First-principles data

SiOH adsorbate on Mo(111) | rev-vdW-DF2 | net QTAIM charge on the adsorbate: -0.57 e | ΔWF on adsorption, 1.2 nm² per adsorbate: -0.08 eV | top harmonic vibrational frequency of the adsorbed species: 3568 1/cm
amorphous InGaZnO4 with a low mass density of 5.24 g cm⁻³, Zn atom (neighbours O at 1.86, 1.92 and 1.93 Å; nearest metal Zn at 3.06 Å), defect-free, quenched sample 1 | HSE06 ΔSCF on r2SCAN geometries (remark: not checked against measurements; a learned potential made the glass) | Zn 2p chemical shift in binding energy, referenced to the average of all Zn sites in the defect-free film: 0.64 eV
Ca substituting for Al at the (10-14) twin boundary in corundum Al2O3, charge -1, one solute atom per 0.67 nm² | PBEsol (remark: not checked against measurements; no finite-size charge correction; the two grains differ in potential) | solute segregation energy to the energetically preferred site from a substitutional site in bulk Al2O3 (negative if bound): -1.72 eV
dissociative electron capture by gaseous WF4Cl2 to give WF4Cl + Cl⁻ | r2SCAN-D4//ωB97X-D3(BJ) (remark: not checked against measurements) | 0 K thermochemical limit for the reaction: -0.24 eV
amorphous SiO2 with 4.1 OH per 100 Å² of surface, reaction O-H* + InCp → O-In* + CpH (InCp = (cyclopentadienyl)indium), 1.45 nm² cell, gas at 10 Pa | transition-state theory on optB88-vdW//r2SCAN+rVV10 (remark: not checked against measurements; one patch of a glass that a learned potential made; the slab has a lower form) | Arrhenius-form activation energy for release of the gaseous product from the surface at 250 °C: 0.55 eV | log10 k in s⁻¹ for the product desorption step at 250 °C: 10.5
amorphous oxide of Ga and Zn in the atomic ratio 2:1, O atom (neighbours Ga at 1.79 Å (which has 4 O), Ga at 1.82 Å (5 O); 3.53 Å from the defect) at an O vacancy holding one H (charge -1; as H on metal; the missing O was bonded to 2 Ga and 2 Zn; nearest metals Ga at 1.1 Å, Ga at 1.7 Å, Zn at 2.5 Å, Ga at 3.2 Å and Zn at 3.4 Å) | HSE06 ΔSCF on r2SCAN geometries (remark: not checked against measurements; a learned potential made the glass; metals trap two of the electrons, and in HSE06 such forms are almost never as stable as charge +1; includes a lasting rearrangement of the glass; without the cell's charged background, about 0.2 eV higher per unit of positive charge) | O 1s chemical shift in binding energy, referenced to the average of all O sites in the defect-free film: -1.03 eV
Cl on O's site in amorphous In-Ga oxide (In:Ga = 3:1), at an O site originally bonded to Ga at 1.84 Å, Ga at 1.88 Å, In at 2.18 Å | DD-PBE0 (remark: a learned potential made the glass; not checked against measurements; one site in one model) | reaction energy ΔE for V_O (charge 0) + ½Cl2 → filled site (charge +1) with EF at the conduction band minimum (negative if favourable): -1.44 eV | reaction energy ΔE for V_O (charge +2) + ½Cl2 → filled site (charge +1) with EF at the conduction band minimum (negative if favourable): -1.85 eV
m-HfO2, sulfur dopant on an oxygen site adjacent to a hydrogen interstitial, charge +1, at a 3-fold site of O, C1 symmetry, local vibrational mode: the highest of 2, mainly a stretch of O-H | r2SCAN | fraction of the mode's kinetic energy localized on the defect's H atom: 0.94 | fraction of the mode's kinetic energy on one O atom 0.97 Å from the defect H atom: 0.06
CuAl2 (I4/mcm, no. 140), cobalt dopant on an aluminum site, rich limits set by the pure elements or spontaneous vacancies, ignoring other compounds | RPBE on r2SCAN geometries (remark: not checked against measurements) | solution energy of Co under Cu-rich conditions, relative to bulk Co: 0.52 eV | solution energy of Co under Al-rich conditions, relative to bulk Co: 0.75 eV
diamond (C), lattice vacancy, net spin 1 μB at charge +1 and 0 μB at charge 0 | DD-r2SCAN (remark: the spin is unsure; may be a broken-symmetry spin state; such values missed their lab check) | Eem for electron capture at q = +1 (vertical, if radiative): 4.80 eV | vertical excitation energy from the defect level to the CBM, initial charge state 0: 5.02 eV | vertical transition energy for radiative hole capture, initial charge state 0: 0.57 eV | Franck-Condon photoionization energy for hole release from charge +1: 0.79 eV
wurtzite GaN doped with Ca on 6.25% of cation sites and charge-compensated by vacancies on 2.08% of the N sites, stress-free, one quasi-random Ga45Ca3N47 cell | PBEsol (remark: not checked against measurements) | a lattice parameter: 3.220 Å | unit-cell edge c: 5.218 Å
gas-phase reaction Ru(EtCp)(dmpd) + Si(OH)(NH2)3 → Ru(OSi(NH2)3)(dmpd) + EtCpH, second reactant: a molecular model of a silanol on nitride; surface modeled: silicon nitride; EtCpH: 1-ethylcyclopentadiene, dmpd: 2,4-dimethylpentadienyl | transition-state theory with Eckart tunneling on ωB97M-V//ωB97X-D3(BJ) (remark: not checked against measurements; another of the model's groups binds in the highest saddle, which may lie too low; part of the path wasn't followed, so the barrier may be higher) | high-pressure-limit log₁₀(reaction efficiency per collision) at 100 °C: -25.9 | high-pressure-limit log₁₀(reaction efficiency per collision) at 200 °C: -22.1 | high-pressure-limit log₁₀(reaction efficiency per collision) at 300 °C: -19.6 | high-pressure-limit log₁₀(reaction efficiency per collision) at 400 °C: -17.8
one Y atom on a free-standing 1H-WS2 sheet with a WS3 vacancy complex cut from the top side, three S neighbours of the missing W being absent | r2SCAN+rVV10 (remark: this method missed its lab check) | binding energy at the most stable site, relative to the free atom (positive = bound): 6.84 eV | energy at the top of the pass-through barrier, relative to the atom far from the sheet: -6.00 eV | energy of the Y atom at its global minimum site, bulk Y as reference: -2.51 eV | relative energy of the pass-through transition state (zero: Y atom in its bulk): -1.66 eV | ΔE_min (ref. adatom on pristine sheet): -4.86 eV | energy difference between the penetration transition state and an adatom on the pristine sheet, positive if the transition state is higher: -4.02 eV
surface step SiHOC(CH3)(CHC(CH3)(O))* → SiOC(CH3)(CHC(CH3)(O))* + H* on the Ni/Si-terminated NiSi(111) surface | harmonic transition-state theory on r2SCAN+rVV10//rev-vdW-DF2 (remark: the same calculation in rev-vdW-DF2 missed its lab check on barriers; the surface itself rearranges; the saddle has no imaginary mode on a rigid slab; the saddle is mainly another motion than the bond's breaking) | log10 of the reverse rate coefficient in s⁻¹ per surface site at 300 °C, for unit coverages of the reacting species: 4.1
cyclic CH(O)CHCHCHCH adsorbed on the Ru(0001) surface | r2SCAN+rVV10//rev-vdW-DF2 (remark: the same calculation in rev-vdW-DF2 missed its lab check) | energy of formation from H2O(g), CH4(g) and H2(g): 4.92 eV
gas-phase dissociative electron attachment e⁻ + ZrCpH → ZrCp + H⁻ | B2GP-PLYP-D3(BJ)//ωB97X-D3(BJ) (remark: not checked against measurements; a ground state's spin is unsure) | 0 K thermochemical limit for the reaction: 2.74 eV
2-atom Au nanocluster on adsorbate-free beta-Si3N4(0001), lowest form found, unreacted with the surface | PBEsol (remark: the same calculation in r2SCAN+rVV10 missed its lab check; the surface is metastable, as it has a lower form; the flat form isn't level) | cluster binding energy per atom vs. separated adatoms on the surface (positive = bound): 0.59 eV | ΔE for detaching one adatom to infinite separation on the surface: 1.19 eV | formation energy per atom with respect to bulk metal: 0.46 eV | average binding energy per atom of the supported cluster, free-atom reference (positive = bound): 3.27 eV
antipolar orthorhombic (Pbca) Hf0.5Zr0.5O2 with Gd on 12.5% of the cation sites, Ge on 6.25% of the cation sites and compensating vacancies on 3.12% of the O sites, stress-free, one quasi-random Hf13Zr13Gd4Ge2O62 cell | LDA (remark: not checked against measurements) | ΔE relative to the polar Pca2_1 phase: 5.1 meV per formula unit
gas-phase dissociation GaMe2(StBu)⁻ → GaMe(StBu) + CH3⁻ | ωB97M-V//ωB97X-D3(BJ) (remark: not checked against measurements) | energy of dissociation at 0 K: 3.27 eV
reaction TaBr5(g) + e⁻ → TaBr4⁻(g) + Br(g) | B2GP-PLYP-D3(BJ)//ωB97X-D3(BJ) (remark: not checked against measurements) | 0 K thermochemical limit for the reaction: 1.07 eV
Ca2Ni3Ge2 (Pmma, no. 51), r2SCAN structure, axes b < c < a | r2SCAN+SOC + Boltzmann transport with a constant mean free path (remark: the same calculation in r2SCAN missed its lab check; so anisotropic that a polycrystal's value can lie far from the mean) | apparent carrier density 1/(e·abs(⟨RH⟩)) at 295 K: 2.93 ×10²² cm⁻³ | μ_Hall/ℓ (T = 295 K, MFP ℓ in nm): 1.05 cm²/(V s)
antiphase boundary on (0 0 1) with displacement vector 1/2[1 0 0] in fluorite NiSi2 | r2SCAN | largest interstitial void radius (void center to nearest nucleus): 2.33 Å
Si–N bond cleavage by F⁻ in the silicon nitride cluster model Si(OH)3-NH2 in aqueous solution, 2 further explicit waters, etchant at 1 mol/L, associative path | LC-ωPBE-D3(BJ)/SMD//B3LYP-D4 (remark: this method missed its lab check) | ΔG(TS4) vs. separated reactants (Si–N cleavage, 25 °C): 19.1 kJ mol⁻¹ | relative free energy of the product complex (PC) at 25 °C, with the sum of the isolated reactants set to zero: -9.4 kJ mol⁻¹
Co substituting for Al at the Σ3 (112)[1-10] symmetric tilt grain boundary in CsCl-type RuAl, 1.15 solute atoms per nm² | LDA + Landauer transport (remark: the same calculation in r2SCAN missed its lab check on pure metals' clean boundaries; what a magnetic solute adds depends strongly on the functional; the functionals differ on the solute's moment; may not be converged; its magnetic state is unsure) | solute-induced increase in specific grain boundary resistance: 0.195 fΩ m² | RA: 0.813 fΩ m² | average probability of electron reflection: 52.6 % | Landauer conductance per unit cross-sectional area: 0.6470 ×10¹⁵ S/m²
wurtzite GaN with La replacing Ga at the 180° domain wall on (21-30), an IDB* with a kink every 2½ cells, whose step moves those kinks, charge 0, one defect per 87 Å² of wall | HSE06 on r2SCAN+rVV10 geometries (remark: not checked against measurements) | energy of attraction between the defect and the domain wall (negative if they repel): 0.153 eV | abs(E_domain 1 − E_domain 2) of the defect: 0.000 eV
otherwise H-covered Si(110), reaction SiHCl3(g) → SiHCl2* + Cl* (dissociative adsorption) at two bonded surface atoms (bare Si and bare Si), 1.25 nm² cell | RPBE//r2SCAN+rVV10 (remark: r2SCAN+rVV10 missed its lab check on barriers) | Ea (relative to the adsorbed state): 0.34 eV | energy of the transition state above the separated reactants: 0.56 eV | reverse activation barrier Ea(rev): 1.85 eV | energetic span δE, max(Ej − Ei) with state j after state i: 0.56 eV
the reaction Mo((CH3)3CNH)((CH3)3CN)(NH3)* → Mo((CH3)3CN)2(NH3)* + H* on Mo/N-terminated β-Mo2N(001) | RPBE//rev-vdW-DF2 (remark: this method puts whole depositions too far uphill; the program warned about an electronic state) | reaction energy with each species adsorbed separately: -0.13 eV
RhI adsorbate on Rh(111) | rev-vdW-DF2 | net QTAIM charge on the adsorbate: 0.03 e | ΔWF on adsorption, 1.01 nm² per adsorbate: -0.61 eV | top harmonic vibrational frequency of the adsorbed species: 176 1/cm
CCl2Br + Cl⁺ + 2e⁻ channel in the electron ionization of gas-phase CCl3Br | B2GP-PLYP-D3(BJ)//ωB97X-D3(BJ) (remark: this method's mean absolute error is over its lab check's limit) | 0 K thermochemical limit for the reaction: 15.70 eV
amorphous oxide of In and Ga in the atomic ratio 1:1, O atom (bonded to 2 In and 1 Ga; to 3 In and 1 Ga without the defect; 1.78 Å from the defect) at interstitial H (charge +1; as a hydroxyl; nearest metals In at 2.7 Å, In at 2.7 Å, In at 2.7 Å, Ga at 3.0 Å and In at 3.3 Å) | r2SCAN (remark: not checked against measurements; a learned potential made the glass; without the cell's charged background, about 0.2 eV higher per unit of positive charge; with the core hole its sign may differ) | O 1s BE shift (initial state only) vs. mean O BE of the defect-free film: 0.18 eV | initial-state O 1s core-level binding energy shift relative to the same atom in the defect-free structure: -0.09 eV
splitting of a free MoO2I2 molecule into neutral MoO2I and I fragments | ωB97M-V//ωB97X-D3(BJ) (remark: not checked against measurements) | bond dissociation energy at 0 K: 2.66 eV
NiAs-type CuSn, averaged over orientations, single crystal with fully diffuse surfaces | r2SCAN+SOC + a Boltzmann size-effect model (remark: not checked against measurements; its bulk resistivity comes from a calculation that missed its lab check) | thin-film resistivity at 295 K and 5 nm thickness: 14.6 μΩ cm | thin-film resistivity at 295 K and 10 nm thickness: 10.5 μΩ cm | thin-film resistivity at 295 K and 20 nm thickness: 8.30 μΩ cm | thin-film resistivity at 295 K and 50 nm thickness: 6.91 μΩ cm